formula & space group & system & theory & remark & result \\
\hline
tetragonal YbCr$_4$Al$_8$ & I4/mmm, #139 & point defect $\mathrm{Co_{Cr}}$, 25% Co & hybrid DFT (HSE06) & - & electronic density of states near the Fermi level (within about 0.4 eV) 0.315 states/eV per atom; spin polarization P close to the Fermi level -8.76 %; net spin magnetization integrated over the cell 7.456 Bohr magnetons; largest atomic spin magnetic moment 3.030 Bohr magnetons \\
Ir2CoAl & P3m1 & (11-20) surface, 4.1 Å film & hybrid DFT (HSE06) & doubtful & E$_{vac}$ − E$_F$ 4.43 eV \\
NbRuNiAl & I-4m2 & (100) surface, 4.0 Å film & hybrid DFT (HSE06) & - & theoretical band-gap energy 0.00 eV \\
TiTaWMo & F-43m & neutral Ti-on-W antisite, 32-atom cell, from the pure elements & PET-OMAD-S (machine-learned potential) & - & formation energy -0.05 eV \\
monoclinic Rh$_2$AsSb(001) & P2$_1$/c, #14 & 5.8 Å film & DFT (r2SCAN) & - & E$_{vac}$ − E$_F$ 4.81 eV \\
CsCl-type ruthenium aluminide & - & - & AM05 & - & electronic density of states near the Fermi level (within about 0.4 eV) 0.757 states/eV per atom \\
HgZn2Se2Te & P3m1 & - & r2SCAN+rVV10 & - & average electron effective mass 0.05 m_0 \\
trigonal Nb$_3$PtS$_8$ & P$\bar{3}$m1, #164 & - & HSE06+D3(BJ) & - & volume 18.0 A^3/atom \\
tetragonal Ag$_{12}$Zn$_3$Al & P4/mmm, #123 & point defect $\mathrm{C_{i}}^{×}$, 32-atom cell, from the pure elements & DFT (r2SCAN) & - & formation energy 3.19 eV \\
tetragonal Ni$_2$AlO$_4$ & I4$_1$/amd, #141 & - & HISS & - & largest atomic spin magnetic moment 1.530 Bohr magnetons \\
cotunnite-type zirconia & Pnma, #62 & - & r2SCANh & - & median optical transition energy 9.270 eV \\
trigonal CsNaCd$_2$Sb$_2$ & P$\bar{3}$m1, #164 & point defect $\mathrm{Bi_{Sb}}$, 1 in 8 & DFT (r2SCAN) & - & electronic density of states near the Fermi level (within about 0.4 eV) 0.096 states/eV per atom \\